DFT results

FeMoF6 (space group Imma, #74) was studied in r2SCAN+U, where its formation enthalpy equals -2.69 eV per atom.
KTl2GaF6 (space group R-3, #148) was studied in GGA-PBEsol, where its formation enthalpy equals -2.36 eV per atom.
(H3O)HPCl3 (space group P1) was studied in r2SCAN+D4, where its formation enthalpy equals -0.74 eV per atom.
ZrSBr (space group Pmmn, #59) was studied in r²SCAN, where its formation enthalpy equals -1.76 eV per atom.
Within r2SCAN+U, TlFeCrF6 (space group P42/mmc) is found to have a formation enthalpy of -2.62 eV per atom.
ZrCoGa (space group P-62m, #189) was studied in GGA-PBE, where its formation enthalpy equals -0.56 eV per atom.
Ca2BN2(N3) (space group C2/m) was studied in r2SCAN+rVV10, where its formation enthalpy equals -0.89 eV per atom.
ZrTi2Ru (space group P4/nmm, #129) was studied in GGA-PBEsol, where its formation enthalpy equals -0.37 eV per atom.
Cs2KTlCl6 (space group Fm-3m, #225) was studied in r2SCAN+rVV10, where its formation enthalpy equals -1.84 eV per atom.
Within r²SCAN, LaBiIrO6 (space group P-1, #2) is found to have a formation enthalpy of -1.75 eV per atom.
ScVH4 (space group P63/mmc, #194) was studied in r²SCAN, where its formation enthalpy equals -0.40 eV per atom.
Sr2BiTaO6 (space group I4/m) was studied in r²SCAN, where its formation enthalpy equals -2.73 eV per atom.
K2HgTe (space group Fm-3m, #225) was studied in r²SCAN, where its formation enthalpy equals -0.92 eV per atom.
NSO3F3 (space group R3, #146) was studied in r2SCAN+D4, where its formation enthalpy equals -0.94 eV per atom.
Within r²SCAN, double perovskite Sr2FeIrO6 (space group C2/m, #12) is found to have a formation enthalpy of -2.09 eV per atom.
NaH3F4 (space group P6322, #182) was studied in r2SCAN+rVV10, where its formation enthalpy equals -2.06 eV per atom.